Calculated properties

InAlP2 (P-4m2, tetragonal), phosphorus-site hydrogen by r2SCAN with HSE06 band edges (remark: a charge may not be stable) → lowest stable charge -2 e
Ga3AlP4 (P-43m), Hf on Al's site, an ordered alloy by HSE (remark: a charge may not be stable; this method missed its lab check) → lowest stable charge -1 e
PZT 50/50 (R3m, rhombohedral), lead-site chromium, on the 3a site with 9 O neighbours at a mean 2.77 Å by HSE (remark: a lower state may be missing; a charge may not be stable; the carriers may be the host's own; this method missed its lab check) → lowest stable charge -2 e
GaAl3P4 (P-43m), interstitial Ni, an ordered alloy by r2SCAN with HSE06 band edges (remark: a lower state may be missing) → lowest stable charge 0.00 e
β-silicon nitride, boron interstitial by r2SCAN with HSE06 band edges (remark: a lower state may be missing) → lowest stable charge -4 e
MgZnSe2 (P-4m2), interstitial Cl, an ordered alloy by r2SCAN+rVV10 with HSE06 band edges (remark: a lower state may be missing; a further charge may be stable) → lowest stable charge -1 e
zinc blende aluminum phosphide, aluminum-site lead by DD-RSH-CAM (remark: a lower state may be missing; a charge may not be stable; a further charge may be stable; this method missed its lab check) → lowest stable charge -1 e
Zn2SnO4 (P4122), interstitial As by HSE (remark: a lower state may be missing; this method missed its lab check) → lowest stable charge 0.00 e
ferroelectric lithium tantalate, tantalum-site vanadium by r2SCAN with HSE06 band edges (remark: this method missed its lab check) → lowest stable charge -3 e
2H-molybdenum disulfide (P63/mmc, hexagonal), molybdenum-site erbium by DD-RSH-CAM (remark: this method missed its lab check) → lowest stable charge -2 e
zirconium silicate (I41/amd, tetragonal), cobalt interstitial by HSE (remark: a lower state may be missing; a charge may not be stable; the carriers may be the host's own; this method missed its lab check) → lowest stable charge -3 e
rhombohedral barium titanate, palladium interstitial by HSE (remark: a lower state may be missing; a further charge may be stable; this method missed its lab check) → lowest stable charge 0.00 e
zinc blende boron nitride, nitrogen-site bromine by HSE (remark: a charge may not be stable) → lowest stable charge -2 e